1. clean TiN(100) after replacing N with 3 F at 1.4 nm⁻², recoil ejection of TiF2 from the surface, TiF2 (bridging ligands included) given a 9.158 eV kick normal to and out of the surface, 4 Ti-N and 4 F-Ti bonds to the surface, Ti lying 1.79 Å below the top atom, 0.71 nm² lateral cell, 0 K, one MD run: r2SCAN molecular dynamics magnetic moment within the TiF2's atomic spheres (at 137.66 fs) 1.43 μB, magnetic moment within the TiF2's atomic spheres (at 171.34 fs) 1.37 μB, magnetic moment within the TiF2's atomic spheres (at 207.83 fs) 1.44 μB